Computed values

Q: What does PET-OMat-S (machine-learned potential) give for CoIrNi₂Si₄ in P2₁/m?
A: The E_form is -0.5 eV per atom.

Q: What does r²SCAN+D3(BJ) give for an atomically thin sheet of Sn₂GeTe₄Se₂?
A: The E_form is -0.1 eV per atom.

Q: What does rev-vdW-DF2 give for an atomically thin sheet of GeBiSbTe₄ in C2/m (1 layer)?
A: The E_form is -0.1 eV per atom.

Q: What does PBE give for Cs₂Zn₂B₂As₃PO₁₆ in P1 (remark: doubtful: it includes the strain energy of another functional's geometry)?
A: The E_form is -1.7 eV per atom.

Task: estimate the LDA result for CoIrGa6 in Pmn21 (remark: doubtful: it includes the strain energy of another functional's geometry).
Answer: E_form -0.3 eV per atom

Q: What does PBEsol give for Cd₃SeTe₂ in Imm2?
A: The E_form is -0.4 eV per atom.

Task: estimate the LDA result for BiVP₂Br₂ in Pm (remark: doubtful: it includes the strain energy of another functional's geometry).
Answer: E_form -0.3 eV per atom

Q: What does MACE-MPA-0 (machine-learned potential) give for Ga₅AlN₆ in P31m?
A: The E_form is -0.7 eV per atom.